Calculated properties

At the r2SCAN level, thortveitite-type Sc2Ge2O7 (space group C2/m) (+1.5% biaxial strain in the (100) plane, other dimensions held) shows a lowest zone-center optical phonon frequency (negative if imaginary) of 53.31 cm⁻¹.